Calculated properties

LuBi2O4Br (P4/mmm, No. 123) (wavelength: 589) was studied in DFT-HSE06, where its 589 nm refractive index calculated with the HSE06 hybrid functional equals 2.32 and its HSE06 birefringence at 589 nm equals 0.075.